Computed values

InPS₃Se in P1 was studied in DFT (r2SCAN), where its refractive index for light polarized at θ = 64° from z and φ = −130° from x equals 2.330, its refractive index for light polarized at θ = 79° from z and φ = 135° from x equals 2.353 and its refractive index for light polarized at θ = 29° from z and φ = 23° from x equals 2.435.

Within DFT (r2SCAN), Cd₂Mg₂Se₃Te in C2 is found to have a refractive index for light polarized at θ = 63° from z and φ = 180° from x of 2.325, a refractive index nb (E ∥ b) of 2.326 and a refractive index for light polarized at θ = 27° from z and φ = 0° from x of 2.329.

Ba₅F₂HfN₄ in Amm2 was studied in DFT (r2SCAN), where its refractive index for polarisation parallel to the a-axis equals 2.309, its refractive index nb (E ∥ b) equals 2.378 and its n (E ∥ c) equals 2.281.

O₉Si₃SrTi in P6̄c2 was studied in DFT (r2SCAN), where its refractive index n⊥ for polarisation normal to c equals 1.736 and its n (E ∥ c) equals 1.801.

Within r2SCAN and r2SCAN+rVV10, AlCuP₂S₆ in R3 is found to have a refractive index n⊥ for polarisation normal to c of 2.695 and a n (E ∥ c) of 2.064.

Li₂SeO₄·H₂O in P2₁ was studied in DFT (r2SCAN), where its refractive index for light polarized at θ = 56° from z and φ = 0° from x equals 1.513, its refractive index for light polarized at θ = 34° from z and φ = 180° from x equals 1.531 and its refractive index nb (E ∥ b) equals 1.550.

Within DFT (r2SCAN), wurtzite-derived MoN₄Zn₃ is found to have a refractive index for polarisation parallel to the a-axis of 2.646, a refractive index nb (E ∥ b) of 2.603 and a n (E ∥ c) of 2.714.

Within DFT (r2SCAN), Wadsley–Roth Nb₁₂O₃₃W is found to have a refractive index for light polarized at θ = 71° from z and φ = 180° from x of 2.240, a refractive index nb (E ∥ b) of 2.247 and a refractive index for light polarized at θ = 19° from z and φ = 0° from x of 2.271.

Ba3CaO4 in Amm2 was studied in DFT (r2SCAN), where its refractive index for polarisation parallel to the a-axis equals 1.950, its refractive index nb (E ∥ b) equals 1.953 and its n (E ∥ c) equals 1.932.

MgGeN2 in I-42d was studied in DFT (r2SCAN), where its refractive index n⊥ for polarisation normal to c equals 2.146 and its n (E ∥ c) equals 2.227.

Within DFT (r2SCAN), F₆SnSrZn in P312 is found to have a refractive index n⊥ for polarisation normal to c of 1.642 and a n (E ∥ c) of 1.629.

Within DFT (r2SCAN), Al₂SeSi in I4̄2d is found to have a refractive index n⊥ for polarisation normal to c of 2.971 and a n (E ∥ c) of 3.028.